Simulation summary

Calculations on gaseous ZrCl(OH)3 (name: chlorotrihydroxozirconium) with ωB97M-V without VV10//ωB97X-D3(BJ) yield a permanent dipole moment of 3.68 D.
With rev-vdW-DF2//r2SCAN+rVV10, we obtain for the reaction Mo(CO)6 → Mo(CO)5* + CO* at a full inhibitor layer of ethanethiol (bound by EtSH → C2H5S* + ½ H2; 5.9 per nm²), less one molecule per cell, on Mo(110) (clean surface) (1.54 nm² cell) (remark: not checked against measurements; from a constrained structure, not a true saddle; the inhibitors move aside, over an unknown barrier; the top may be a constrained point on the way into the layer) an apparent activation energy relative to the separated reactants of 1.30 eV and an inhibitor-induced shift in transition-state energy (inhibited minus uninhibited surface, each at its best site) of 5.92 eV.
Calculations on the gas-phase ion-pair formation e⁻ + CH2FCH2 → CH2F⁺ + CH2⁻ + e⁻ (parent molecule: 2-fluoroethyl radical) with B2GP-PLYP-D3(BJ)//ωB97X-D3(BJ) (remark: not checked against measurements) yield a thermodynamic threshold (T = 0 K) of 12.68 eV.
With rev-vdW-DF2, we obtain for bond scission in CH2NH2* yielding CHNH2* + H* on Si-terminated TiSi(210) (axes chosen so that b < c < a) a carbon-hydrogen distance in the activated complex (bond being broken) of 1.68 Å, an abs(ν_imag) at the TS, rigid slab of 1027 cm-1, a net Bader charge of the adsorbate at the transition state of -0.96 e and a ZPE(TS) − ZPE(reactant state) of -0.18 eV.